1. rhombohedral CdSnN2 in R3m, no. 160: PBE+D3(BJ) atomic volume 16 Å^3/atom